DFT results

compound, space group, system, method, calculated bandgap [eV]
MgLa2NbO6, R-3, "(11-20) face, 5.7 Å thick film", HSE, 0.33
BiAsSe, Pnma, "(110) surface, 5.2 Å film", HSE, 1.52
lithium azide, R-3m, -, WC, 3.62
WMoGeSi3, Cmcm, -, HSE, 0.00
MgHgZn2Se4, Cm, -, HSE, 1.70
PdZrSb2, -, "(100) film, about 8 Å thick (on the ordered crystal's own axes)", HSE, 0.00
AsS2, C2, "2D sheet, 2-layer", optB86b-vdW, 2.02
NbSn2PtSe8, P2/m, -, r2SCAN+D3(BJ), 0.00